Computed values

compound  symmetry  functional  maximum principal value of the vanadium Born effective charge tensor [e]
Cu3VO6  Cmc21  derived from Berry phases for the Born charges (r²SCAN+U)  4.80